Calculated properties

HSE06 predicts that Cd₃Mg₂Se₂S₃ in Cm (remark: doubtful: it includes the strain energy of another functional's geometry) has a mixing enthalpy with respect to Cm Mg₂Cd₃Se₅ and Cm Mg₂Cd₃S₅ of 3.500 meV/atom.